CCSD(T)//ωB97X-D3(BJ) run on the gas-phase dissociative ionization e⁻ + YH → Y + H⁺ + 2 e⁻ (remark: not checked against measurements; an atom's spin-orbit lowering may be too small) finished: thermochemical onset at 0 K = 16.45 eV
optB88-vdW//rev-vdW-DF2 run on elementary step IrCl3* + Zn* → IrCl2* + ZnCl* on Ir(111) (remark: this method puts whole depositions too far uphill; a bond is so stretched that an adsorbate may be little more than its pieces) finished: reaction energy for separately adsorbed reactants and products = -0.53 eV
HSE06 on r²SCAN geometries run on amorphous multicomponent oxide with In, Ga and Zn cations in a mole ratio of 5:1:6, O atom (bonded to 3 In and 1 Zn; 3.32 Å from the defect) at an O vacancy (charge +2; the missing O was bonded to 2 In and 1 Zn; nearest metals Zn at 2.1 Å, In at 2.4 Å, In at 2.4 Å, Zn at 3.0 Å and In at 3.3 Å) (remark: such values missed their lab check; a learned potential made the glass; includes a lasting rearrangement of the glass) finished: C_Q(¹⁷O) = 1.91 MHz
HISS run on oxygen vacancy (V_O) close to the interface between amorphous HfO2 and amorphous In2O3, 6.5 Å into the amorphous In2O3 from interface 1, total charge 0, reaction: the O vacancy + H2 → 2 H on its cations (remark: one path at one site in one model; an end point may not be fully relaxed; more than one step, with one saddle converged; not checked against measurements) finished: relative energy of the transition state (zero: separated neutral site and H2 gas molecule) = 1.19 eV
a collision-limit estimate on CCSD(T)//PBE0-D3(BJ) run on gas-phase reaction Te(iBu)Cl → TeCl + iBu (remark: not checked against measurements; spin-orbit coupling is treated only roughly) finished: upper bound on log10(k∞/s⁻¹) at 200 °C = -6.0, upper bound on log10(k∞/s⁻¹) at 300 °C = -1.7, upper bound on log10(k∞/s⁻¹) at 400 °C = 1.4
ωB97M-V//ωB97X-D3(BJ) run on AsBr2 + F⁺ dissociation channel of isolated AsFBr2⁺ (remark: not checked against measurements) finished: D(0 K) = 11.55 eV
PBEsol (partly with r²SCAN force constants) + T-matrix and Boltzmann transport run on wurtzite GaN (P63mc), interstitial Zn, charge +2, no free-carrier scattering, 1e20 defects/cm³ (remark: the same calculation in r2SCAN missed its lab check on dopants that give free carriers; the defect's scattering is probably a little low) finished: κL (⊥ c, 300 K) = 95.7 W/mK, lattice thermal conductivity along the c axis at 300 K = 90.4 W/mK
harmonic transition-state theory on RPBE//rev-vdW-DF2 run on *RhCl(PF3)2 → *Rh(PF3)2 + *Cl over Rh(111) (remark: it probably has a faster way to split) finished: log10(k1/s⁻¹), forward step, T = 200 °C = 13.0, log10(k1/s⁻¹), forward step, T = 300 °C = 13.1, log10(k1/s⁻¹), forward step, T = 400 °C = 13.1, log10 of the backward rate constant in site⁻¹ s⁻¹ at 300 °C and unit coverages = 10.4, log10 of the reaction probability per gas-surface collision at 300 °C = 0.0